rev-vdW-DF2//r2SCAN+rVV10 predicts that the W(CO)6/monoclinic HfO2(001) adsorption system, bare surface (non-dissociative adsorption, θ = 0.95 nm⁻²) (remark: not checked against measurements; the surface is metastable, as it has a lower form; a bond of the surface opens) has an adsorption energy E_ads (negative = exothermic) of -1.75 eV.